First-principles data

Formula	Space group	Method	Remark	Highest zone-center phonon frequency [cm⁻¹]
NbPd	Pmma, no. 51	PET-OMat-S (machine-learned potential)	without LO-TO splitting	200